The (11-20) surface of Cd2Zn2S3Se (R3m) (8.0 Å film) was studied in DFT-LDA, where its E_vac − E_CBM equals 4.10 eV. A sheet of WTe2 (P-6m2) (1 layer) was studied in vdW-DF-cx, where its E_vac − E_CBM equals 3.61 eV. Within HSE12, the (100) surface of orthorhombic SnPtS (Pca2₁, #29) (9.2 Å slab) is found to have an E_vac − E_CBM of 4.30 eV. Within HISS, the (010) surface of orthorhombic MnSbSe₂Br (Pnma, #62) (7.9 Å slab) (remark: not the ground state) is found to have an E_vac − E_CBM of 3.84 eV. An ultrathin sheet of rhombohedral PdPt₃Se₈ (R3̄m, #166) (1-layer-thick film) was studied in optB86b-vdW, where its E_vac − E_CBM equals 4.89 eV. Within HSE12s, the (100) surface of tetragonal AlAgMg₂S₄ (I4̄2m, #121) (8.5 Å slab) is found to have an E_vac − E_CBM of 4.48 eV. Within HISS+SOC, the (010) surface of monoclinic Mg₅CaSe₆ (C2/m, #12) (17.6 Å slab) is found to have an E_vac − E_CBM of 3.61 eV. An ultrathin sheet of monoclinic CaSr₂I₆ (C2/m, #12) (1-layer-thick film) was studied in r2SCAN+D3(BJ), where its E_vac − E_CBM equals 2.56 eV.